Simulation summary

HSE06 run on HoCu2O4 in C2/c (remark: 4f levels left out) finished: calculated E_g (direct) = 1.88 eV
r2SCAN run on Sc3HfFe2Co2Sn4 in Pm finished: calculated bandgap = 0.00 eV
r2SCAN+U run on lithium nickelate in C2/c finished: mean atomic volume = 8.3 A^3/atom
r2SCAN run on Mn2FeS3 in P4/nmm finished: net magnetization = 0.00 Bohr magnetons per atom
r2SCAN+U run on manganese(II) orthosilicate in I-42d finished: compression modulus = 109 GPa [lab value: Mn2SiO4 (Pnma): bulk modulus 128 GPa (298 K, isothermal)]
r2SCAN run on K4LiSn2N3 in P1 (remark: the magnetic order is undecided) finished: maximum magnetic moment on an individual atom = 0.27 Bohr magnetons, magnetization = 0.04 T, spin polarization ratio at the Fermi energy (absolute value) = 52 %, E(lowest non-FM order) − E(FM) = -36 meV per magnetic atom
r2SCAN+rVV10 run on WNi3P4 in P21/c finished: formation energy per atom = -0.47 eV/atom
r2SCAN+rVV10 run on HfSnO4 in Pca21 finished: formation energy per atom = -2.88 eV/atom
r2SCAN+U run on LiVF3 in R3c finished: mean atomic volume = 10.9 A^3/atom
PBE0 run on strontium fluorosilicate in R-3m finished: net magnetization = 0.00 Bohr magnetons per atom
r2SCAN+U run on Ti2RuO6 in Pmn21 finished: mean atomic volume = 10.5 A^3/atom
r2SCAN+rVV10 run on CuGaGeP3 in I-42d finished: net magnetization = 0.00 Bohr magnetons per atom
r2SCAN+rVV10 run on BiAsS3 in P21/c finished: formation energy per atom = -0.24 eV/atom
HSE06 run on TlLaO3 in Pnma finished: net magnetization = 0.00 Bohr magnetons per atom
r2SCAN run on Ca3LaMnBi5 in C2/m finished: net magnetization = 0.00 Bohr magnetons per atom
r2SCAN+U run on PbLa2ThW4O14 in C2/m finished: maximum magnetic moment on an individual atom = 1.52 Bohr magnetons, magnetization = 0.31 T, E(lowest non-FM order) − E(FM) = 9 meV per magnetic atom
r2SCAN+rVV10 run on Ag4NiTe4 in P21/m finished: ρ_calc = 8.24 g/cm^3, formation energy with respect to competing phases = 57 meV per atom, cohesive energy (E_coh) = 3.15 eV/atom, density of states at the Fermi level = 0.26 per eV per atom
r2SCAN+rVV10 run on Y2Cr2S5 in Pca21 finished: mean atomic volume = 19.8 A^3/atom
r2SCAN run on titania in C2/c, (20-1) face finished: γ_surf = 0.83 J/m^2 [lab value: TiO2 (rutile, P42/mnm): mean surface energy 2.2 J/m² (calorimetry)]
r2SCAN run on MoCrB4 in R-3m finished: compression modulus = 265 GPa
r2SCAN+DMFT at 600 K with a fixed double counting, paramagnetic run on Mn2TiSn in Fm-3m, double counting: fixed, bands: r2scan, kelvin: 600 finished: PM-state E_gap (DMFT) = 0.0 eV, long-time local moment from DMFT = 1.60 Bohr magnetons, instantaneous local moment (DFT+DMFT) = 2.52 Bohr magnetons
r2SCAN run on TiNb3PS5 in P21 finished: compression modulus = 101 GPa
r2SCAN run on Y2Mn3Ge in R-3m, (10-17) face finished: γ_surf = 1.23 J/m^2
r2SCAN run on Ba2BeN2 in C2/m finished: formation energy per atom = -0.84 eV/atom